First-principles data

MgO(100) with 2 F substituted for each O at 11.4 per nm², from the bare surface, recoil ejection of O from the surface, kick along the outward normal to the O atom, which has 4 O-Mg bonds to the surface and lies 2.09 Å below the highest atom, 1.41 nm² cell at 0 K; r2SCAN molecular dynamics (remark: not checked against measurements); estimated final outward KE of ejected O following a recoil of 13.98 eV: 0.23 eV